Simulation summary

AuSn intermetallic [P6_3/mmc] (structure type NiAs, tensile axis ∥ [0001], other σ_ij = 0) was studied in r2SCAN, where its lowest phonon frequency at 6.2% tensile strain (small-supercell wavevectors, translational modes excluded, negative if imaginary) equals 0.94 THz. As_Se in free-standing monolayer GaSe was studied in HSE06 (remark: a charge is only barely stable; such values missed their lab check), where its (+1/0) level relative to the valence band maximum equals 0.03 eV, its donor ionization energy (+1/0) equals 2.82 eV and its absolute (+1/0) transition level (vacuum level = 0) equals -6.28 eV. Pd_{Ge} in rutile germania [P4_2/mnm] (charge -1, spin 1/2, about C2h symmetry, nucleus: O with 2 Ge at 1.80 Å and 1 Pd at 2.08 Å, 2.08 Å from the atom with the most spin, mean of 2 alike) was studied in r2SCAN on HSE06 geometries, where its nuclear quadrupole coupling constant of ¹⁷O equals 7.48 MHz and its site spin magnetisation (Voronoi-cell integration) equals 0.106 electrons. Zn2SnO4 (P4122) with 6.25% of the Zn sites occupied by Sb (1.5×10²¹ cm⁻³) (neutral impurity under periodic boundary conditions, site surrounded by 4 O, site-symmetry group 2, cell held at the undoped r2SCAN lattice, without spin-orbit coupling) was studied in r2SCAN (remark: not checked against measurements), where its calculated mean energy of the in-gap dopant band (VBM = 0) equals 1.01 eV, its calculated onset of the in-gap impurity band (VBM set to zero) equals 0.62 eV, its calculated in-gap impurity band top (VBM = 0) equals 1.10 eV, its fractional occupation of the impurity band in the band gap equals 100 %, its projection of the in-gap impurity band onto the Sb atom equals 27 % and its proportion of the impurity-induced gap states on the antimony atom's nearest neighbours equals 47 %. an added chlorine atom in amorphous Ta75Si25 (mean over sampled cells, zero-point vibrations neglected) was studied in r2SCAN (remark: not checked against measurements; a most stable site has a host atom moved to another place, and a lower one may have been missed; the glass itself settled at a site, which makes this unsure; for H in metallic glasses such barriers are mostly above the measured ones; a learned potential made the glass), where its diffusion barrier equals 2.46 eV. Within optB88-vdW on rev-vdW-DF2 geometries, an ordered monolayer of the carboxylic acid C19H38O2 (R-COOH → RCOO* + ½ H2, R = octadecyl) on (110) face of bare copper (coverage 5.58 molecules nm⁻², 1 per surface cell) (remark: this kind of calculation missed its lab check; such changes were mostly too negative; noisy by about 0.05 eV; a thicker slab binds a little more weakly) is found to have a work-function modification Δϕ due to the coating of -0.12 eV. the gas-phase dissociative ionization e⁻ + La(OH)(OEt)2 → La(OH)(OEt)⁺ + OEt + 2 e⁻ was studied in ωB97M-V//ωB97X-D3(BJ) (remark: not checked against measurements; a structure keeps a stray imaginary mode), where its 0 K thermochemical threshold energy equals 9.41 eV. Within PBEsol on r2SCAN geometries, Ag migration by the vacancy mechanism in RuTi [Pm-3m] (on Ru's site, paired with a vacancy of Ru) (remark: the same calculation in r2SCAN missed its lab check; an upper bound) is found to have a Q at fixed vacancy concentration of 3.82 eV. Within ωB97M-V/SMD//B3LYP-D4, Ge-Si bond oxidation by H2O2 + HF in water (SiGe, cluster model Ge(SiH3)2(OH)-SiH3) (3 additional explicit water molecules, 1 M preassociated etchant, stepwise oxidation) (remark: this method missed its lab check) is found to have an electronic energy of the exit-channel complex relative to the separated-reactant asymptote of -491.8 kJ/mol. Within harmonic transition-state theory on optB88-vdW//rev-vdW-DF2, Cl atom transfer from adsorbed AlH2Cl to the Al-terminated NiAl(100) surface, leaving AlH2* (remark: the same calculation in rev-vdW-DF2 missed its lab check on barriers; an earlier saddle may be higher) is found to have a log10(k_f/s⁻¹) at 200 °C of 10.0, a log10(k_f/s⁻¹) at 300 °C of 10.4, a log10(k_f/s⁻¹) at 400 °C of 10.6, a common logarithm of the rate constant of the back reaction in s⁻¹ per site, at 300 °C and unit coverages of 8.4 and a log10 of the reaction probability per incident gas molecule at 300 °C of 0.0. K incorporated on the Ti sublattice in hexagonal AlTi<sub>2</sub>C [#194] was studied in r2SCAN, where its partial charge on potassium from Bader analysis equals 0.59 e, its atomic magnetic moment of potassium equals 0 μB, its relaxation volume equals 16.2 Å³, its d_min(K-C) equals 2.77 Å, its d_min(K-Al) equals 2.93 Å and its d_min(K-Ti) equals 3.23 Å. The (Li_{Ga} + V_{O}) complex in β-gallium(III) oxide [C2/m] (charge -1, spin 1/2, on the O site with 3 Ga at a mean 1.91 Å and the Ga site with 6 O at a mean 2.00 Å, about C1 symmetry, nucleus: Li with 5 O at 1.93 to 2.25 Å, part of the defect, 3.45 Å from the atom with the most spin) was studied in r2SCAN on HSE06 geometries (remark: this charge is never the stable one), where its ⁷Li Fermi contact coupling A_iso equals 0.03 MHz, its anisotropic ⁷Li hyperfine constant b (A∥ = a + 2b) equals 1.02 MHz, its e²qQ/h for ⁷Li equals -0.17 MHz and its site spin magnetisation (Voronoi-cell integration) equals 0.030 electrons.